Calculated properties

PW91 predicts that VMnNi6 (Pmm2) has a net magnetic moment of 0.47 μB per atom.

AM05 gives Rh2AuAg (P2/m) (in the unit cell of Pt2AuAg) a net magnetic moment of 0.00 μB per atom.

DFT-PBEsol predicts that Fe2CoNi2 (R-3m) (+1.5% (0001) biaxial strain) has a net magnetic moment of 1.59 μB per atom.

RPBE predicts that Mn5CuSe6 (R-3) (remark: not the ground state) has a net magnetic moment of 1.78 μB per atom.